First-principles data

| Crystal | Space group | System | Theory | Remark | Result |
|---|---|---|---|---|---|
| Cr2Fe4CoRu | P-4m2, tetragonal | SL with (m, n) = (1, 1) | DFT (PBEsol) | doubtful | Ru–neighbour distance averaged over the 12 closest atoms 2.518 angstrom |
| AgRuRh2Co2 | Pm | 2 + 2 superlattice | DFT (PBEsol) | - | Ru–neighbour distance averaged over the 12 closest atoms 2.660 angstrom; Ag–neighbour distance averaged over the 12 closest atoms 2.729 angstrom |